According to hybrid DFT (HSE06), the (101) surface of FePt4Zn in P4/mmm (10.6 Å film) has a workfunction of 4.74 eV. At the hybrid DFT (HSE06) level, a (110) film of TaPt5 (about 14 Å thick ({311} on the underlying cubic axes), with Pd for the outermost Pt) shows a workfunction of 4.81 eV.